Computed values

When MgCd2TeO6 [Fm-3m] is calculated with LAK, the calculated lowest direct bandgap is 0.780 eV.